First-principles data

monoclinic Y$_6$As$_2$SbBi$_3$ (space group C2/m, no. 12), at p = 2 GPa | DFT-r2SCAN | N(E) within ~0.4 eV of E$_F$ 0.128 states/eV per atom
ZrCo5NiGe6 (space group Cmm2), -1% biaxial strain in the (010) plane | DFT-r2SCAN | N(E) within ~0.4 eV of E$_F$ 0.581 states/eV per atom | spin polarisation near the Fermi level 2.87 % | max. atomic spin moment m$_s$ 0.490 Bohr magnetons | strain energy per atom -10.80 meV/atom | direction-averaged in-plane stress σ$_{ip}$ (positive for tension) -1.567 GPa
NbSe2 (space group P63/mmc) | rev-vdW-DF2 | N(E) within ~0.4 eV of E$_F$ 0.618 states/eV per atom
tetragonal CrZn$_3$ (space group I4/mmm, no. 139), alternating spin-up and spin-down (110) planes | MS0 | N(E) within ~0.4 eV of E$_F$ 0.456 states/eV per atom | max. atomic spin moment m$_s$ 3.347 Bohr magnetons
trigonal Cr$_3$NbZr$_2$N$_6$ (space group P3m1, no. 156) | DFT-PBEsol | N(E) within ~0.4 eV of E$_F$ 0.423 states/eV per atom | spin polarisation near the Fermi level 15.59 % | max. atomic spin moment m$_s$ 2.368 Bohr magnetons
tetragonal Ba$_2$IrScO$_6$ (space group I4/mmm, no. 139) | DFT-r2SCAN | N(E) within ~0.4 eV of E$_F$ 0.290 states/eV per atom | spin polarisation near the Fermi level -83.79 % | max. atomic spin moment m$_s$ 1.116 Bohr magnetons
hexagonal Sc$_3$Hf$_3$MnTeSe (space group P$\bar{6}$, no. 174), alternating spin-up and spin-down (10$\bar{1}$0) planes | DFT-PBEsol | N(E) within ~0.4 eV of E$_F$ 0.874 states/eV per atom | max. atomic spin moment m$_s$ 0.000 Bohr magnetons | energy relative to the FM-initialized state -31.64 meV per Mn atom
rhombohedral Mg$_2$Sn$_5$S$_5$Se$_2$ (space group R3m, no. 160), (10$\bar{1}$0) plane strained biaxially by -2.4% | MS2 | N(E) within ~0.4 eV of E$_F$ 0.066 states/eV per atom
hexagonal TiCr$_2$AlC$_2$ (chromium titanium aluminum carbide) (space group P6$_3$/mmc, no. 194), under uniaxial strain of +2% in the [0001] direction | rVV10 | N(E) within ~0.4 eV of E$_F$ 0.691 states/eV per atom | spin polarisation near the Fermi level 11.97 % | max. atomic spin moment m$_s$ 0.616 Bohr magnetons
orthorhombic CsNpAgS$_3$ (space group Cmcm, no. 63), (001) plane strained biaxially by +3.6% | DFT-PBEsol | N(E) within ~0.4 eV of E$_F$ 1.002 states/eV per atom | spin polarisation near the Fermi level 100 % | max. atomic spin moment m$_s$ 2.993 Bohr magnetons | strain energy per atom 14.69 meV/atom | direction-averaged in-plane stress σ$_{ip}$ (positive for tension) 2.322 GPa
orthorhombic Hf$_3$Co$_6$B$_3$Si$_2$Ge (space group Fmm2, no. 42), biaxially strained by -2.25% in the (001) plane, cell otherwise fixed | DFT-r2SCAN | N(E) within ~0.4 eV of E$_F$ 0.424 states/eV per atom | strain energy per atom 20.82 meV/atom | direction-averaged in-plane stress σ$_{ip}$ (positive for tension) -13.46 GPa
orthorhombic ordered Sr$_{1.5}$Ca$_{0.5}$Au$_3$Ag (space group F222, no. 22), at p = 0.5 GPa | GAM | N(E) within ~0.4 eV of E$_F$ 0.336 states/eV per atom